crystal & case & functional & result \\
\hline
antipolar Pbca-HfO$_2$ with 12.5% of the host cations replaced by cerium & on a (001) polar-phase template at +2% epitaxial strain, in its own energetically favored orientation, one Hf$_{28}$Ce$_4$O$_{64}$ quasirandom configuration & r2SCAN+rVV10 & average Bader charge per Ce atom 2.41 e; average Bader charge per Hf atom 2.73 e; average Bader charge per O atom -1.35 e \\
antipolar orthorhombic (Pbca) ZrO2 with Ce on 12.5% of the cation sites & clamped to the polar phase's (111) plane at -2% biaxial strain, in its own lowest orientation, one quasi-random Zr28Ce4O64 cell & r2SCAN+rVV10 & average Bader charge per Ce atom 2.41 e; average Bader charge per Zr atom 2.69 e; average Bader charge per O atom -1.33 e \\